{"formula": "Ir9Ta2Hf", "sg": "P4/mmm", "xc": "r²SCAN", "permittivity at 633 nm (ε1)": 17, "permittivity at 633 nm (ε2)": 21}
{"formula": "SrIr2In2", "sg": "P21/m", "xc": "r²SCAN", "states at the Fermi level per eV per atom of its element (Sr 4d)": 0.22, "states at the Fermi level per eV per atom of its element (Ir 5d)": 0.57, "states at the Fermi level per eV per atom of its element (In 5s)": 0.054, "states at the Fermi level per eV per atom of its element (In 5p)": 0.37}
{"formula": "ordered Hf0.5Zr0.5PdCuIn", "sg": "P-4m2", "xc": "r²SCAN", "states at the Fermi level [per eV per atom]": 0.36}
{"formula": "SnK2I2Cl2", "sg": "C2/m", "xc": "r2SCAN+rVV10", "nearest neighbours (Sn–Cl) [Å]": 2.75, "nearest neighbours (K–Cl) [Å]": 3.01, "nearest neighbours (Sn–I) [Å]": 3.22}
{"formula": "Zn5Au7Sc", "sg": "Imm2", "xc": "r²SCAN", "mean Bader charge (Sc) [e]": 1.74, "mean Bader charge (Au) [e]": -0.60, "mean Bader charge (Zn) [e]": 0.49}
{"formula": "SbP4O12", "sg": "C2/c", "xc": "r²SCAN", "mean Bader charge (Sb) [e]": 2.67, "mean Bader charge (P) [e]": 3.85, "mean Bader charge (O) [e]": -1.51}
{"formula": "InCoFeTi", "sg": "F-43m", "xc": "r²SCAN", "magnetic moment [μB/atom]": 0.00}
{"formula": "magnesium phosphide (Mg3P2)", "sg": "P-3m1", "xc": "r²SCAN", "bulk modulus [GPa]": 66}